{"compound": "hexagonal Nb6GaC4", "space_group": "P63/mmc", "method": "r2SCAN", "width of the hyperbolic range of photon energy [eV]": 0.00, "chroma C*": 4, "lightness L*": 80, "redness a*": -2, "yellowness b*": 4, "least plasma energy over polarisations [eV]": 3.05}
{"compound": "rhombohedral LuScO2", "space_group": "R-3m", "method": "r2SCAN", "share of the positive part of the expansion at 300 K that modes with a negative Grüneisen parameter cancel, by r2SCAN [%]": 9, "mean linear thermal expansion at 300 K in the full quasi-harmonic approximation by r2SCAN [10⁻⁶/K]": 6.8, "thermal pressure coefficient from 300 to 1000 K by r2SCAN [MPa/K]": 2.89}
{"compound": "La7Pb3O2", "space_group": "Cmmm", "method": "the bands' velocities (r2SCAN, with PBEsol's spin-orbit correction)", "plasma energy in r2SCAN, with any correction for spin-orbit coupling [eV]": 3.02}
{"compound": "Dion–Jacobson RbLaNb2O7", "space_group": "Imma", "method": "r2SCAN", "electronic permittivity by r2SCAN": 4.15}